{"formula": "HfO₂ (polar orthorhombic Pca2₁) doped with In on 6.25% of the cation sublattice and charge-balanced by vacancies on 1.56% of O sites", "case": "(001)-oriented film at +2% epitaxial strain, biaxial, one Hf₃₀In₂O₆₃ special quasirandom structure, uniform switching through the Pbcm phase, oxygen ions passing through the cation planes", "xc": "DFT-PBEsol", "remark": "not checked against measurements", "energy barrier for polarization reversal [meV per formula unit]": 180.4, "energy of the switched state relative to the initial state, with the dopant sites unchanged [meV per formula unit]": 12.2, "ferroelectric polarization Ps along c, half of the total reversal 2P_s [μC cm⁻²]": 69.9}